LDA run on CaMn2PAs (space group P3m1), at p = 4 GPa finished: atomic volume = 16 Å^3/atom
PBE run on RuCo3Si4 (space group R3) finished: atomic volume = 12 Å^3/atom